According to rev-vdW-DF2//r2SCAN+rVV10, a neutral O atom on P's site in clean InP(001)-2×4 with mixed dimers (2.77 nm² cell) (remark: r2SCAN+rVV10 missed its lab check) has a segregation energy from the seventh atomic layer to the third atomic layer (negative if favourable) of -0.54 eV and a segregation energy from the seventh atomic layer to the fifth atomic layer (negative if favourable) of -0.23 eV.